{"formula": "cubic SnY₃C", "sg": "Pm3̄m", "xc": "r²SCAN", "Y 4d PDOS per atom integrated over occupied states": 2.0, "Sn 5s PDOS per atom integrated over occupied states": 1.4, "EF-referenced center of mass of the occupied Sn 5s partial DOS [eV]": -7.85, "Sn 5p PDOS per atom integrated over occupied states": 3.2, "EF-referenced center of mass of the occupied Sn 5p partial DOS [eV]": -2.54, "C 2p PDOS per atom integrated over occupied states": 3.4}